Simulation summary

Calculations on MgIrF6 (R-3) with r2SCAN (remark: the magnetic order is undecided) yield a largest local moment of 0.52 μ_B, a magnetization of 0.12 T and an energy of the lowest non-ferromagnetic order relative to the ferromagnetic state of 0.0 meV per magnetic atom.